Calculated properties

| formula | space group | case | functional | remark | result |
|---|---|---|---|---|---|
| gas-phase dissociation MoOCl(OiPr) → MoO(OiPr) + Cl | - | - | r2SCAN-D4//ωB97X-D3(BJ) | not checked against measurements | BDE(0 K) 4.39 eV |
| CuCl2(001) facet | - | reaction Cu* + Cl* + CH4(g) → Cu(CH3)* + HCl(g) at a top Cu atom (originally bonded to 4 Cl), 1.67 nm² cell | rev-vdW-DF2//r2SCAN+rVV10 | not checked against measurements; a lower magnetic state may exist; a state may be metastable; an electron also moves, which the equation doesn't show; its electronic state is in doubt | energy change on ligand uptake 1.19 eV |
| AlMe2Cl adsorbed on bare anatase TiO2(001) | - | coverage 0.78 per nm², reacted: split into AlCH3Cl (on O and Ti) and CH3 (on Ti), 1 Al-C bond opened | rev-vdW-DF2//r2SCAN+rVV10 | not checked against measurements; the real surface's reconstruction is left out; counts from the monomer, though the vapour can be largely dimers; other products may be lower | ΔE_ads, reactive, from the gas phase (exothermic < 0) -3.54 eV |
| amorphous SiO2 with 4.1 OH per nm² | - | tetrakis(dimethylamido)hafnium adsorbed on a full inhibitor layer of butanoic acid (bound by nPrCOOH + OH* → C4H7O2* + H2O; 3.4 per nm²), less one molecule per cell,, 1.45 nm² cell, gas at 10 Pa | transition-state theory on r2SCAN+rVV10 | not checked against measurements; one patch of a glass that a learned potential made; the slab has a lower form; with estimated vibrations | log10 of the equilibrium fractional coverage by the intact molecule at 250 °C, ignoring reactions -9.4 |
| Hf0.5Zr0.5O2 in the tetragonal P42/nmc structure with Mg replacing 9.38% of the cations, charge-balanced by vacancies on 4.69% of the O sites | - | stress-free, one quasi-random Zr15Hf14Mg3O61 cell | r2SCAN+rVV10 | this method missed its lab check | average clamped static dielectric constant 32.0; smallest principal component of the clamped static dielectric tensor 20.2; intermediate principal static dielectric constant at constant strain 36.2; maximum principal value of the clamped static dielectric tensor (constant strain) 39.5 |
| α-silicon nitride | - | gold atom occupying a silicon lattice site, on the 6c site with 4 N neighbours at a mean 1.74 Å | DD-RSH-CAM | the carriers may be the host's own; a charge may not be stable; a further charge may be stable | q_max (stable charge states) 3 e |
| gas-phase reaction e + SiH3OO → SiH3O⁺ + O + 2e with rearrangement of the fragment ion | - | parent molecule: silylperoxyl radical | r2SCAN-D4//ωB97X-D3(BJ) | not checked against measurements | reaction threshold energy from thermochemistry at 0 K 9.10 eV |
| α-aluminum oxide | R-3c, no. 167 | complex of a calcium atom occupying an aluminum lattice site and a carbon atom occupying an aluminum lattice site, charge -2, C1 symmetry, atom: the defect's C, with 2 O, 1 Al and 1 Ca as neighbours | r2SCAN | - | Einstein wavenumber ν̃_E in the stiffest direction with the remaining atoms held fixed 1034 cm^-1; second-highest vibrational wavenumber from the single-atom partial Hessian (all other atoms frozen) 828 cm^-1; lowest principal Einstein frequency of the atom with the rest of the lattice held fixed 597 cm^-1 |
| Hf0.5Zr0.5O2:Bi (Pca2₁, 18.8% cation-site substitution, 4.69% of O sites vacant for charge balance) | - | stress-free, one quasi-random Hf13Zr13Bi6O61 cell, lowest unconstrained path found for polarization reversal in 32 formula units | PBEsol | not checked against measurements | polarisation switching barrier 42.3 meV per formula unit |
| wurtzite GaN with Er on 41.7% of the cation sites | - | stress-free, one quasi-random Ga28Er20N48 cell | r2SCAN+rVV10 | not checked against measurements | lattice parameter a 3.438 Å; c-axis length 5.312 Å |
| single Ti dopant replacing a host atom 2.4 Å under the Al(111) surface | - | - | rev-vdW-DF2 | - | vertical position of Ti above the clean surface's outermost atoms -2.39 Å; off-site relaxation distance of titanium 0.01 Å; distance between Ti and the closest Al atom 2.83 Å; partial charge on Ti from Bader analysis 0.80 e; maximum displacement of the host atoms 0.10 Å |
| isolated system of one neutral neon atom and one neutral selenium atom | - | lowest electronic state found | scalar-relativistic r2SCAN | - | energy of the highest occupied orbital at an internuclear distance of 2.8 Å -5.92 eV; energy of the highest occupied orbital at an internuclear distance of 3 Å -5.94 eV |
| gas-phase dissociative ionization e⁻ + SiHMeCl → SiHMe⁺ + Cl + 2 e⁻ | - | - | ωB97M-V//ωB97X-D3(BJ) | not checked against measurements | reaction threshold energy from thermochemistry at 0 K 11.97 eV |
| ZrO2 (monoclinic, P21/c) with an overall La cation-site occupancy of 6.25%, a compensating O-site vacancy fraction of 1.56% and dopants filling in sequence consecutive cation planes parallel to the polar phase's ac plane | - | stress-free, Zr30La2O63 cell | LDA | not checked against measurements | shortest edge length of the pseudo-cubic unit cell 5.108 Å; intermediate-length cell edge in the pseudocubic setting 5.211 Å; longest pseudocubic lattice parameter 5.246 Å |
| clean NiSi(010) (Pnma setting, b the shortest axis) | - | F atom (bonded to Mo; 3.0 Å above the adsorbate-free surface's top heavy atom) of intact adsorbed MoF6, coverage 0.89 per nm² | r2SCAN ΔSCF on r2SCAN+rVV10 geometries | not checked against measurements; the thin slab distorts; the surface is metastable, as it has a lower form; partly dissociated, with a bond stretched by over 18%; at best metastable, as a reacted form is lower | F 1s binding energy plus the adsorbate-free surface's work function minus the 1s binding energy of F bonded to Mo in gaseous MoF6 -4.42 eV; initial-state contribution to the F 1s core-level shift relative to F bonded to Mo in gas-phase MoF6, with the work function of the adsorbate-free surface added -2.04 eV; screening term in ΔEB(F 1s) relative to Mo-bound F in MoF6(g), with the adsorbate-free work function φ added to the Fermi-referenced EB -2.38 eV |
| Si(100)-(2×1), with one H on each dimer atom | - | reaction BuPO3H2 → O2P(OH)Bu* + H* (by O-H scission, opening one of the surface's Si-Si bonds; BuPO3H2 = butylphosphonic acid), 1.18 nm² cell | r2SCAN+rVV10 | - | dTS(H–Si) of the bond formed in the reaction 2.46 Å; dTS(O–Si) of the bond formed in the reaction 1.77 Å; dTS(O–H) of the bond cleaved in the reaction 0.99 Å; interatomic Si–Si distance at the TS for a bond that breaks 2.98 Å; lower bound on the magnitude of the imaginary vibrational frequency at the transition state 54 cm^-1 |
| amorphous WO3 slab with a surface OH density of 4.1 per nm², modeling the native oxide on tungsten | - | reaction [C4H12NSi]H* + Hf(NMe2)4 → [C4H12NSi]Hf(NMe2)3* + HNMe2 (Hf(NMe2)4 = tetrakis(dimethylamido)hafnium) at a full inhibitor layer of bis(dimethylamino)dimethylsilane (bound by SiMe2(NMe2)2 + 2 H* → SiC4H13N* + C2H7N; 2.0 per nm²), less one molecule per cell,, 1.46 nm² cell | HSE06-D3(BJ)//r2SCAN+rVV10 | not checked against measurements; one patch of a glass that a learned potential made | TS energy relative to separated reactants -0.17 eV; activation energy from the adsorbed state 0.79 eV; E(adsorbed products) − E(separated reactants) -0.88 eV; overall reaction energy, separated reactants to separated products -0.21 eV |
| sp²-bonded a-BN | - | reaction B-N + HF → B-F + H-N of one molecule with one B-N bond, at one 1.46 Å bond picked as typical, with the attacked B bonded to 3 N, and the leaving N to 3 B at angles of 121° and 129° to the bond, at the transition state | r2SCAN+rVV10 | the glass is a bond-switching model | Bader charge on the attacked B atom 2.30 e; Bader charge on the leaving N atom -2.17 e; q_Bader(F of the molecule) -0.76 e; net Bader charge on the transferring H 0.61 e |
| gaseous P(NH2)3 | - | name: triaminophosphine | ωB97X-D3(BJ) | - | length of the shortest bond between central P and ligand N 1.695 Å; maximum centre-to-ligand P–N distance 1.728 Å; smallest N–P–N bond angle 94 deg; maximum N–P–N valence angle 111 deg |
| isolated system of one neutral gallium atom and one neutral cesium atom | - | lowest electronic state found, relative to the separate atoms | scalar-relativistic CCSD(T) | not checked against measurements | energy relative to the separated atoms at R = 2.8 Å -0.099 eV |
| wurtzite GaN | P63mc | vacancy of N next to interstitial H, charge 0 | r2SCAN | such values missed their lab check, which had only other elements | initial-state Ga 2p core-level binding-energy shift relative to the perfect crystal, averaged over 2 atoms 1.8 Å from the defect center 0.52 eV; initial-state Ga 2p core-level binding-energy shift relative to the perfect crystal, averaged over 2 atoms 2.2 Å from the defect center 0.01 eV; initial-state shift in Ga 2p core-electron binding energy (ΔCEBE) from its perfect-crystal value, for a single atom 2.9 Å from the defect center 0.06 eV; initial-state shift in Ga 2p core-electron binding energy (ΔCEBE) from its perfect-crystal value, for a single atom 3.2 Å from the defect center 0.05 eV; initial-state shift in Ga 2p core-electron binding energy (ΔCEBE) from its perfect-crystal value, for a single atom 5.5 Å from the defect center -0.14 eV |
| gas-phase dissociative electron attachment e⁻ + HfBr(NMe2)2 → HfBr(NMe2)⁻ + NMe2 | - | - | B2GP-PLYP-D3(BJ)//ωB97X-D3(BJ) | not checked against measurements | reaction threshold energy from thermochemistry at 0 K 3.31 eV |
| RuAl | Pm-3m | Pd migration by the vacancy mechanism, on Ru's site, paired with a vacancy of Ru | RPBE on r2SCAN geometries | the same calculation in r2SCAN missed its lab check | Q at fixed vacancy concentration 2.06 eV |
| amorphous Al-Sn-Zn-O (Al:Sn:Zn = 1:2:4) | - | - | HSE06 | a learned potential made the glass; not checked against measurements | average effective electron mass 0.291 m_0 |
| TiC | Fm-3m | B trapped at a vacancy of C, B next to 6 Ti | r2SCAN | - | shortest B-Ti interatomic distance 2.21 Å; distance from B to the nearest ideal C lattice site (vacant) 0.00 Å |
| O dangling bond (backed by one Si) near the interface of SiO2 on Si(001) | - | 4.0 Å into the amorphous SiO2 from interface 1 | TASK | one site in one model; shallow levels aren't counted; a metastable neutral radical may be missing | defect charge stable across the Si bandgap -1 e |
| AlN(10-10), with one NH2 on each top Al and one H on each top N | - | band of the N-H stretch of weakly hydrogen-bonded NH bonded to three Al (one mode per cell) at the reacting site before the step N-H* + MoO2Cl2 → N-MoO2Cl* + HCl, 0.9 nm² cell | r2SCAN+rVV10 | - | harmonic wavenumber 3297 cm^-1; harmonic band position after H → D exchange 2407 cm^-1 |
| ZrIr3B4 | P6_3/m, no. 176 | r2SCAN structure | HSE06 | - | vF (Fermi-surface average) 3.83 ×10⁵ m/s |
| rhodium silicide | Pnma, no. 62 | - | PBEsol + non-self-consistent spin-orbit coupling on rescaled r2SCAN geometries | not checked against measurements | bulk Sharvin conductance per unit area in the [010] direction at 300 K 0.375 ×10¹⁵ S/m² |
| the gas-phase reaction HfCl4 + Si(OH)(OSiH3)3 → Hf(OSi(OSiH3)3)Cl3 + HCl | - | second reactant: a molecular model of a lone silanol; surface modeled: silica | ωB97X-D3(BJ) | - | ΔS_rxn at 298 K and 1 bar -48.4 J/(mol K); vibrational zero-point term in ΔrH -7.6 kJ/mol |
| amorphous In-Ga-Zn-O (In:Ga:Zn = 1:3:6) | - | defect-free | LAK on r2SCAN geometries | such values missed their lab check; a learned potential made the glass | mean size of the quadrupole coupling C_Q of ⁶⁷Zn (highest of 4 quenched samples) 25.0 MHz; scatter (1σ) of the mean size of the quadrupole coupling C_Q of ⁶⁷Zn (over 4 quenched samples) 1.2 MHz; mean size of the quadrupole coupling C_Q of ⁷¹Ga (mean over 4 quenched samples) 16.7 MHz; mean size of the quadrupole coupling C_Q of ⁷¹Ga (lowest of 4 quenched samples) 14.4 MHz; mean size of the quadrupole coupling C_Q of ⁷¹Ga (highest of 4 quenched samples) 19.0 MHz; scatter (1σ) of the mean size of the quadrupole coupling C_Q of ⁷¹Ga (over 4 quenched samples) 2.2 MHz |
| amorphous In-Ga-Zn-O (In:Ga:Zn = 3:1:2) | - | Zn atom (bonded to 4 O; 3.24 Å from the defect) at interstitial H (charge -1; as H on metal; nearest metals Ga at 1.6 Å, Zn at 2.1 Å, In at 3.1 Å, Zn at 3.2 Å and In at 3.3 Å) | LAK on r2SCAN geometries | such values missed their lab check; a learned potential made the glass; usually not the lowest form at this charge; includes a lasting rearrangement of the glass | zinc-67 quadrupolar coupling C_Q 25.6 MHz |